Calculated properties

IrPtSi2 [Pmn21] (+1.5% [010]/[100] shear strain) was studied in DFT-PBEsol, where its mean distance to the closest neighbouring atom equals 2.401 angstrom, its shortest bond length from Pt to its first coordination sphere equals 2.402 angstrom and its longest Pt–neighbour distance in the first coordination sphere equals 2.982 angstrom.
Within DFT-PBE, CuGaSiO4 [Cc] (+3% biaxial strain in (001), no Poisson relaxation) is found to have a mean distance to the closest neighbouring atom of 1.715 angstrom, a shortest bond length from Ga to its first coordination sphere of 1.851 angstrom and a longest Ga–neighbour distance in the first coordination sphere of 2.085 angstrom.